Simulation summary

DFT (r2SCAN) gives an O atom (bonded to 5 Zn; 2.62 Å from the defect) at interstitial H (charge -1; as H on metal; nearest metals Zn at 1.6 Å, In at 2.1 Å, Zn at 2.6 Å, Zn at 3.2 Å and Zn at 3.2 Å) in amorphous In-Zn oxide (In:Zn = 1:5) (remark: not checked against measurements; a learned potential made the glass; usually not the lowest form at this charge; without the cell's charged background, about 0.2 eV higher per unit of positive charge; with the core hole its sign may differ) an initial-state O 1s core-level binding energy shift relative to the O average in the defect-free film of 0.02 eV and a ΔE_B(O 1s, initial state) with respect to the same site in the defect-free cell of -0.57 eV.

DFT (r2SCAN) predicts that an O atom (bonded to 2 In and 1 Ga; 3.28 Å from the defect) at interstitial H (charge -1; as a hydroxyl; nearest metals In at 2.5 Å, Ga at 2.6 Å, In at 2.8 Å, In at 2.8 Å and Zn at 2.9 Å) in a-InGaZnO4 at a low density of 5.53 g/cm³ (remark: not checked against measurements; a learned potential made the glass; it may ionize in a larger cell; metals trap two of the electrons, and in HSE06 such forms are almost never as stable as charge +1; without the cell's charged background, about 0.2 eV higher per unit of positive charge; with the core hole its sign may differ) has an initial-state O 1s core-level binding energy shift relative to the O average in the defect-free film of -0.05 eV and a ΔE_B(O 1s, initial state) with respect to the same site in the defect-free cell of 0.11 eV.

DFT (r2SCAN) gives an O atom (bonded to 1 In and 2 Zn; 3.45 Å from the defect) at an O vacancy (charge +2; the missing O was bonded to 1 In, 1 Ga and 2 Zn; nearest metals Ga at 1.9 Å, In at 2.4 Å, Zn at 2.4 Å, Zn at 2.9 Å and Zn at 3.0 Å) in amorphous In-Ga-Zn-O (In:Ga:Zn = 3:1:2) (remark: not checked against measurements; a learned potential made the glass; includes a lasting rearrangement of the glass; without the cell's charged background, about 0.2 eV higher per unit of positive charge; with the core hole its sign may differ) an initial-state O 1s core-level binding energy shift relative to the O average in the defect-free film of -0.56 eV and a ΔE_B(O 1s, initial state) with respect to the same site in the defect-free cell of -0.11 eV.

DFT (r2SCAN) gives an O atom (bonded to 3 Ga; 3.72 Å from the defect) at interstitial H (charge -1; as a hydroxyl; nearest metals Zn at 2.4 Å, Ga at 2.5 Å, Zn at 2.6 Å, Ga at 2.7 Å and Zn at 2.7 Å) in amorphous In-Ga-Zn oxide (In:Ga:Zn = 1:2:1) (remark: not checked against measurements; a learned potential made the glass; it may ionize in a larger cell; metals trap two of the electrons, and in HSE06 such forms are almost never as stable as charge +1; without the cell's charged background, about 0.2 eV higher per unit of positive charge; with the core hole its sign may differ) an initial-state O 1s core-level binding energy shift relative to the O average in the defect-free film of 0.78 eV and a ΔE_B(O 1s, initial state) with respect to the same site in the defect-free cell of 0.10 eV.

DFT (r2SCAN) predicts that an O atom (bonded to 2 In and 1 Zn; 3.39 Å from the defect) (the lower in shift of 2 such) at an O vacancy (charge +2; the missing O was bonded to 4 In; nearest metals In at 2.1 Å, In at 2.2 Å, In at 2.6 Å, In at 2.9 Å and In at 3.5 Å) in amorphous In-Ga-Zn-O (In:Ga:Zn = 2:1:1) (remark: not checked against measurements; a learned potential made the glass; without the cell's charged background, about 0.2 eV higher per unit of positive charge; with the core hole its sign may differ) has an initial-state O 1s core-level binding energy shift relative to the O average in the defect-free film of -0.17 eV and a ΔE_B(O 1s, initial state) with respect to the same site in the defect-free cell of 0.11 eV.

DFT (r2SCAN) predicts that an O atom (bonded to 4 In; 2.91 Å from the defect) at an O vacancy (charge 0; the missing O was bonded to 3 In; nearest metals In at 1.5 Å, In at 2.0 Å, In at 2.3 Å, In at 3.4 Å and In at 3.6 Å) in amorphous-phase In2O3 (remark: not checked against measurements; a learned potential made the glass; it may ionize in a larger cell; with the core hole its sign may differ) has an initial-state O 1s core-level binding energy shift relative to the O average in the defect-free film of 0.10 eV and a ΔE_B(O 1s, initial state) with respect to the same site in the defect-free cell of 0.02 eV.

DFT (r2SCAN) gives an O atom (bonded to 1 In, 2 Ga and 1 Zn; to 2 In and 2 Ga without the defect; 3.42 Å from the defect) at interstitial H (charge +1; as a hydroxyl; nearest metals Zn at 2.4 Å, Zn at 2.6 Å, In at 2.7 Å, In at 2.7 Å and In at 2.8 Å) in amorphous In-Ga-Zn-O (In:Ga:Zn = 2:2:1) (remark: not checked against measurements; a learned potential made the glass; without the cell's charged background, about 0.2 eV higher per unit of positive charge; with the core hole its sign may differ) an initial-state O 1s core-level binding energy shift relative to the O average in the defect-free film of 0.41 eV and a ΔE_B(O 1s, initial state) with respect to the same site in the defect-free cell of 0.01 eV.

DFT (r2SCAN) predicts that an O atom (bonded to 4 Zn; 3.04 Å from the defect) at interstitial H (charge -1; as a hydroxyl; nearest metals Zn at 2.3 Å, Zn at 2.4 Å, Zn at 2.5 Å, In at 2.8 Å and Zn at 3.0 Å) in amorphous In-Zn mixed oxide with a molar In-to-Zn ratio of 1:2 (remark: not checked against measurements; a learned potential made the glass; metals trap two of the electrons, and in HSE06 such forms are almost never as stable as charge +1; without the cell's charged background, about 0.2 eV higher per unit of positive charge; with the core hole its sign may differ) has an initial-state O 1s core-level binding energy shift relative to the O average in the defect-free film of 0.03 eV and a ΔE_B(O 1s, initial state) with respect to the same site in the defect-free cell of -0.14 eV.